Computed values

[r2SCAN] Al-doped Si3Ge (P-4m2, 2.08% of Ge sites substituted, 2.5×10²⁰ cm⁻³), ordered alloy, periodic array of neutral dopants, at the undoped r2SCAN lattice (remark: the same calculation in HSE06 missed its lab check): spin-orbit correction to the optical mass of the rigid-band host at equal hole concentration = 11 %
[r2SCAN] 3C-SiC (F-43m) with Sb on 1.56% of the Si sites (7.6×10²⁰ cm⁻³), periodic array of neutral dopants, at the undoped r2SCAN lattice (remark: the same calculation in HSE06 missed its lab check): Δm*_opt/m*_opt due to SOC (rigid-band undoped host, same electron count) = 0.0 %
[r2SCAN] SnO2:Ta (P42/mnm, 3.12% of Sn sites, [Ta] = 8.6×10²⁰ cm⁻³), periodic array of neutral dopants, at the undoped r2SCAN lattice (remark: the same calculation in HSE06 missed its lab check): Δm*_opt/m*_opt due to SOC (rigid-band undoped host, same electron count) = 0.0 %
[r2SCAN] SnO2:F (P42/mnm, 1.56% of O sites, [F] = 8.6×10²⁰ cm⁻³), periodic array of neutral dopants, at the undoped r2SCAN lattice (remark: the same calculation in HSE06 missed its lab check): Δm*_opt/m*_opt due to SOC (rigid-band undoped host, same electron count) = 0.0 %
[r2SCAN] β-Ga2O3 (C2/m) with Hf on 2.5% of the Ga sites (9.5×10²⁰ cm⁻³), periodic array of neutral dopants, site beside 6 O, at the undoped r2SCAN lattice (remark: the same calculation in HSE06 missed its lab check): Δm*_opt/m*_opt due to SOC (rigid-band undoped host, same electron count) = 0.0 %
[r2SCAN] cubic In2O3 (space group Ia-3) in which Nb replaces 3.12% of the In atoms (9.5×10²⁰ cm⁻³), periodic array of neutral dopants, site beside 6 O, at the undoped r2SCAN lattice, site symmetry 2 (remark: the same calculation in HSE06 missed its lab check; another form is close in energy, and other methods may prefer it): Δm*_opt/m*_opt due to SOC (rigid-band undoped host, same electron count) = 0.0 %
[r2SCAN] β-Ga2O3 (C2/m) with 8.33% Nb occupancy of the Ga sublattice (N_Nb = 3.2×10²¹ cm⁻³), periodic array of neutral dopants, site beside 6 O, at the undoped r2SCAN lattice, site symmetry m (remark: the same calculation in HSE06 missed its lab check; dopant states pin the Fermi level, so the carrier count is an estimate): Δm*_opt/m*_opt due to SOC (rigid-band undoped host, same electron count) = 0.0 %
[r²SCAN on r²SCAN+rVV10 geometries] 2H-WS2 (P63/mmc) with Nb on 3.12% of the W sites (5.7×10²⁰ cm⁻³), bulk layered crystal, periodic array of neutral dopants, at the undoped r2SCAN+rVV10 lattice (remark: the same calculation in HSE06 missed its lab check): spin-orbit correction to the optical mass of the rigid-band host at equal hole concentration = 1 %
[r2SCAN] SiGe (F-43m) with Al on 0.926% of the Ge sites (2.2×10²⁰ cm⁻³), ordered alloy, periodic array of neutral dopants, at the undoped r2SCAN lattice (remark: the same calculation in HSE06 missed its lab check): spin-orbit correction to the optical mass of the rigid-band host at equal hole concentration = 18 %
[r2SCAN] Fd-3m Si_(1−x)Tl_x with x = 1.56% (7.7×10²⁰ substitutional Tl atoms per cm³), periodic array of neutral dopants, at the undoped r2SCAN lattice (remark: the same calculation in HSE06 missed its lab check): spin-orbit correction to the optical mass of the rigid-band host at equal hole concentration = 2 %
[r2SCAN] Ge-doped GaAs (F-43m, 6.9×10²⁰ cm⁻³, 3.12% of Ga sites substituted), periodic array of neutral dopants, at the undoped r2SCAN lattice (remark: the same calculation in HSE06 missed its lab check): Δm*_opt/m*_opt due to SOC (rigid-band undoped host, same electron count) = 0.0 %
[r²SCAN on r²SCAN+rVV10 geometries] 2H-MoSe2 (P63/mmc) with a substitutional Re_Mo density of 3.2×10²⁰ cm⁻³ (2% of the Mo sublattice), bulk layered crystal, periodic array of neutral dopants, at the undoped r2SCAN+rVV10 lattice (remark: the same calculation in HSE06 missed its lab check): Δm*_opt/m*_opt due to SOC (rigid-band undoped host, same electron count) = 0.0 %